Compound	Space group	Functional	Mean Rh-site bond distance (CN = 12) [angstrom]
Rh₂NiCu	Cm	DFT (LDA)	2.576